| Compound | Case | Theory | Remark | r(H–W) for the bond formed, product structure [Å] |
|---|---|---|---|---|
| amorphous WO3 with an OH density of 4.1 nm⁻², as a model of native W oxide | reaction C3H9OSi* + H2 → C3H10OSi + H* at a full inhibitor layer of (dimethylamino)trimethylsilane (bound by SiMe3(NMe2) + H* → SiC3H9* + C2H7N; 2.7 per nm²), surface cell area 1.46 nm² | r2SCAN+rVV10 | one patch of a glass that a learned potential made | 1.74 |